formula & symmetry & case & functional & electron work function [eV] \\
\hline
RhPd$_{3}$In$_{3}$Ga(2 0 1) surface & P4/nmm & - & r2SCAN & 4.55 \\
Hf2Zr6C5O4 & C2/m & (30-2) surface & r2SCAN & 2.69 \\